Compound, Space group, Theory, Result
MnCoIr6, P4/mmm, r2SCAN, states at Fermi level with spin-orbit coupling 0.85 per eV per atom; cohesive energy with spin-orbit coupling 5.89 eV/atom
USc₃Rb₃S₈, "R3̄m, No. 166", HSE06, computed band gap 2.38 eV